DFT results

free-standing (110)-cut membrane of rutile-structured TiO₂ (P42/mnm) comprising 6 cationic layers, 2 Sc_Ti and 1 V_O in a bare 2×1 cell of 38 Å², dopants in the first subsurface cation layer | r²SCAN+rVV10 (remark: not checked against measurements) | mean effective coordination number of Sc 5.65 | mean bond length of Sc 2.064 Å | mean Bader charge of Sc 2.12 e | shortest distance from Sc to Sc 3.58 Å | shortest distance from Sc to O vacancy 3.37 Å | mean change in the bond vectors far from the dopants 0.02 Å